Computed values

At the HSE level, CsLiSnBr4Cl2 [C2] (-3% biaxial strain in the (001) plane) shows a longest Br–X distance (X = first-shell neighbor) of 2.746 Å and a relative change in the (001) interplanar spacing of 2.579 %.